Calculated properties

tetragonal Mn<sub>2</sub>Sb (P4/nmm), (100) surface plane, film thickness 3.9 Å; GGA-PBEsol (remark: not the ground state); mean distance to the nearest neighbour 2.631 Å; distance between the film's outermost nuclei 2.890 Å; shortest distance between two atoms 2.613 Å